Crystal	System	Theory	eQV_zz/h at the ⁷⁵As nucleus [MHz]	η_EFG	Voronoi spin population of the atom [electrons]	s-orbital spin population in the atom's PAW sphere [electrons]	Local p-channel spin population (PAW-sphere projection) [electrons]
GaAs	Ga antisite on the As site (GaAs), charge -1, spin 1/2, about C3v symmetry, nucleus: As with 4 Ga at 2.45 to 2.46 Å, 8.09 Å from the atom with the most spin, mean of 3 alike	HSE06	2.96	0.60	0.015	0.001	0.008